CCr<sub>2</sub>La<sub>2</sub>Si<sub>2</sub> [I4/mmm] by DFT-PBEsol -> N(E) within ~0.4 eV of E<sub>F</sub> 0.891 states/eV per atom
NbSe<sub>2</sub> [P6<sub>3</sub>/mmc], substitutional lithium on the niobium site (site 1 of 2), 1 of 12 replaced by rVV10 -> N(E) within ~0.4 eV of E<sub>F</sub> 0.647 states/eV per atom
Ni<sub>4</sub>PtZr [F-43m], neutral nitrogen interstitial, calculated in a cell of 24 atoms by DFT (LDA) -> N(E) within ~0.4 eV of E<sub>F</sub> 1.007 states/eV per atom
delta-Al3Ni2 [P-3m1], Bi substituting for Al (6-fold site), 1 in 18 by hybrid DFT (HSE06) -> N(E) within ~0.4 eV of E<sub>F</sub> 0.208 states/eV per atom